DFT results

Within r²SCAN + spin-orbit coupling, electrons in Ba2Pb [Pnma] (remark: The undoped crystal's own electrons and holes change the coefficient by 10 μV/K or more up to 10¹⁸ per cm³ at 300 K, up to 10¹⁹ at 600 K and up to 10²⁰ at 900 K, and the second set's often at heavier doping and lower temperature too. Those values hang on the gap, and on giving electrons and holes the same relaxation time. r2SCAN usually makes a gap too narrow. HSE06 gives these bands a gap of 0.28 eV) is found to have a maximum power factor divided by relaxation time at room temperature of 4.4 ×10¹⁰ W/(m K² s), a maximum power factor divided by relaxation time at 600 K of 12 ×10¹⁰ W/(m K² s) and a maximum power factor divided by relaxation time at 900 K of 20 ×10¹⁰ W/(m K² s).
Electrons in MgCdGe2P4 [I-4] was studied in HSE06 + spin-orbit coupling, where its maximum power factor divided by relaxation time at room temperature equals 20 ×10¹⁰ W/(m K² s), its maximum power factor divided by relaxation time at 600 K equals 62 ×10¹⁰ W/(m K² s) and its maximum power factor divided by relaxation time at 900 K equals 100 ×10¹⁰ W/(m K² s).